{"formula": "AlGa2In2As5", "sg": "#160", "case": "R3m configuration, 21% heteroatomic pairs", "xc": "r²SCAN", "E_rel (reference: R3m ordering, 43% unlike pairs) [meV per atom]": 0.310}